PBEsol run on C11b Hf2Cu finished: energy of formation = -0.2 eV/atom
PET-OMAD-S (machine-learned potential) run on B4N3Sb (Imm2, No. 44) (remark: doubtful: it includes the strain energy of another functional's geometry) finished: energy of formation = 0.1 eV/atom
PBEsol run on ScPb2TaO6 (P4/mmm, No. 123), optimization started from an orthorhombic Pmmm cell finished: energy of formation = -2.4 eV/atom
MACE-MPA-0 (machine-learned potential) run on Ca5ZnO6 (Amm2) finished: energy of formation = -2.7 eV/atom
PBEsol run on CsCuO (I4/mmm, No. 139) finished: energy of formation = -1.0 eV/atom
PBEsol run on Ba2HfPbO6 (P4/mmm) finished: energy of formation = -2.7 eV/atom
LDA run on BiSbTe3 (C2/m) (remark: doubtful: it includes the strain energy of another functional's geometry) finished: energy of formation = -0.1 eV/atom
PBEsol run on In10GaSn (C2, No. 5) (remark: doubtful: it includes the strain energy of another functional's geometry) finished: energy of formation = 0.0 eV/atom
PBEsol run on HfGeSi2O8 (Cmm2, No. 35) finished: energy of formation = -2.6 eV/atom
PBEsol run on TaNbTi2Al12 (Pmmm, No. 47) finished: energy of formation = -0.4 eV/atom
PBEsol run on Ba2Zr7O16 (R-3, No. 148) finished: energy of formation = -3.5 eV/atom
MACE-MPA-0 (machine-learned potential) run on TiRu3O8 (C2/m) finished: energy of formation = -1.6 eV/atom
LDA run on Pd2Ni2GeSi3 (Pm, No. 6) finished: energy of formation = -0.5 eV/atom
PBE run on CuPb4Se4S4 (R3m, No. 160) finished: energy of formation = -0.1 eV/atom
MACE-MPA-0+D3(BJ) (machine-learned potential) run on KLaHf2O6 (Amm2, No. 38) finished: energy of formation = -3.5 eV/atom
PBE run on TaRuCo2 (P4/mmm, No. 123) finished: energy of formation = -0.2 eV/atom